First-principles data

1. FePd2Pt8 (C2/m): DFT-r2SCAN mean Fe Bader volume 9.3 Å^3, mean Pd Bader volume 14.0 Å^3, mean Pt Bader volume 16.0 Å^3
2. Sr2RuGa3 (P63/mmc): DFT-r2SCAN mean Sr Bader volume 18.9 Å^3, mean Ru Bader volume 24.4 Å^3, mean Ga Bader volume 22.5 Å^3
3. Y3Mg3Ir2Zn (P-62m): DFT-r2SCAN mean Y Bader volume 16.4 Å^3, mean Mg Bader volume 7.5 Å^3, mean Ir Bader volume 38.9 Å^3, mean Zn Bader volume 39.2 Å^3
4. NaFeCl4 (P212121): r²SCAN+U+rVV10 mean Na Bader volume 9.9 Å^3, mean Fe Bader volume 10.8 Å^3, mean Cl Bader volume 32.0 Å^3
5. SrMg16Al12 (R3m): DFT-r2SCAN mean Sr Bader volume 18.7 Å^3, mean Mg Bader volume 8.8 Å^3, mean Al Bader volume 35.9 Å^3
6. TiV2Se4S2 (P3m1): r²SCAN+rVV10 mean Ti Bader volume 9.0 Å^3, mean V Bader volume 9.9 Å^3, mean Se Bader volume 26.5 Å^3, mean S Bader volume 26.0 Å^3
7. CaNiRh2B (P4/mmm): DFT-r2SCAN mean Ca Bader volume 11.4 Å^3, mean Ni Bader volume 13.5 Å^3, mean Rh Bader volume 18.5 Å^3, mean B Bader volume 7.3 Å^3
8. CuMnFe4O8 (F-43m): r²SCAN+U mean Cu Bader volume 11.5 Å^3, mean Mn Bader volume 11.4 Å^3, mean Fe Bader volume 7.6 Å^3, mean O Bader volume 12.4 Å^3
9. K2VTe3O12 (R-3m): DFT-r2SCAN mean K Bader volume 22.4 Å^3, mean V Bader volume 6.7 Å^3, mean Te Bader volume 8.5 Å^3, mean O Bader volume 14.6 Å^3
10. NiPSe3 (R-3): r²SCAN+rVV10 mean Ni Bader volume 11.6 Å^3, mean P Bader volume 15.0 Å^3, mean Se Bader volume 26.8 Å^3
11. Yb2Mn12P7 (P-6): DFT-r2SCAN mean Yb Bader volume 14.4 Å^3, mean Mn Bader volume 11.5 Å^3, mean P Bader volume 18.6 Å^3
12. Zr5BBi3 (P63/mcm): DFT-r2SCAN mean Zr Bader volume 16.5 Å^3, mean B Bader volume 16.0 Å^3, mean Bi Bader volume 31.0 Å^3
13. G-phase Hf6Ni16Si7: DFT-r2SCAN mean Hf Bader volume 13.6 Å^3, mean Ni Bader volume 12.4 Å^3, mean Si Bader volume 12.0 Å^3
14. Ni2MnSe6 (C2/m): r²SCAN+rVV10 mean Ni Bader volume 10.2 Å^3, mean Mn Bader volume 10.1 Å^3, mean Se Bader volume 24.8 Å^3
15. Ta2Al3 (C2/m): DFT-r2SCAN mean Ta Bader volume 21.1 Å^3, mean Al Bader volume 13.3 Å^3
16. Ba2Sc2O5 (Pbam): DFT-r2SCAN mean Ba Bader volume 23.2 Å^3, mean Sc Bader volume 9.4 Å^3, mean O Bader volume 15.1 Å^3
17. Y2IrAuC (P4/mmm): DFT-r2SCAN mean Y Bader volume 14.8 Å^3, mean Ir Bader volume 24.2 Å^3, mean Au Bader volume 30.5 Å^3, mean C Bader volume 11.8 Å^3
18. Nb2Te6I (P21/c): r²SCAN+rVV10 mean Nb Bader volume 14.9 Å^3, mean Te Bader volume 35.1 Å^3, mean I Bader volume 40.6 Å^3
19. YZn2Ga3 (P-1): DFT-r2SCAN mean Y Bader volume 17.2 Å^3, mean Zn Bader volume 17.0 Å^3, mean Ga Bader volume 20.0 Å^3
20. C13H13N5S (P-1): r²SCAN+rVV10 mean C Bader volume 10.0 Å^3, mean H Bader volume 5.6 Å^3, mean N Bader volume 16.6 Å^3, mean S Bader volume 33.0 Å^3
21. Ni5Pt7 (C2): DFT-r2SCAN mean Ni Bader volume 10.3 Å^3, mean Pt Bader volume 16.0 Å^3
22. Ca4ZrN4 (P-1): DFT-r2SCAN mean Ca Bader volume 13.7 Å^3, mean Zr Bader volume 13.6 Å^3, mean N Bader volume 21.0 Å^3
23. RaTiSi2O7 (P-1): DFT-r2SCAN mean Ra Bader volume 28.4 Å^3, mean Ti Bader volume 7.4 Å^3, mean Si Bader volume 2.7 Å^3, mean O Bader volume 15.8 Å^3
24. C6H18B10O2 (P-1): r²SCAN+rVV10 mean C Bader volume 9.0 Å^3, mean H Bader volume 8.7 Å^3, mean B Bader volume 5.8 Å^3, mean O Bader volume 16.8 Å^3
25. C3H2CuN7 (P21/c): r²SCAN+rVV10 mean Cu Bader volume 13.8 Å^3, mean C Bader volume 7.0 Å^3, mean N Bader volume 12.1 Å^3, mean H Bader volume 3.8 Å^3
26. Sr3CaFe4O12 (P4/mmm): r²SCAN+U mean Sr Bader volume 14.9 Å^3, mean Ca Bader volume 11.9 Å^3, mean Fe Bader volume 6.6 Å^3, mean O Bader volume 11.8 Å^3
27. Sc2Pd3Ge2 (C2/m): DFT-r2SCAN mean Sc Bader volume 11.1 Å^3, mean Pd Bader volume 19.2 Å^3, mean Ge Bader volume 19.5 Å^3
28. β-CaCu: DFT-r2SCAN mean Ca Bader volume 16.3 Å^3, mean Cu Bader volume 30.9 Å^3
29. Mg5Rh4Pd (P4/mmm): DFT-r2SCAN mean Mg Bader volume 5.2 Å^3, mean Rh Bader volume 24.6 Å^3, mean Pd Bader volume 24.7 Å^3
30. Ca5Sn2 (Cccm): DFT-r2SCAN mean Ca Bader volume 18.1 Å^3, mean Sn Bader volume 61.7 Å^3
31. Hf3Pd12Ag (P4/mmm): DFT-r2SCAN mean Hf Bader volume 12.3 Å^3, mean Pd Bader volume 16.6 Å^3, mean Ag Bader volume 15.7 Å^3
32. Co2MnS4 (Imma): DFT-r2SCAN mean Co Bader volume 10.9 Å^3, mean Mn Bader volume 9.3 Å^3, mean S Bader volume 20.1 Å^3